Computed values

HSE06 predicts that KBa2CrO4(PO4) (R3m) has a computed bandgap of 3.69 eV.

r2SCAN gives Ti3NbO7N (Cm) a compression modulus of 197 GPa.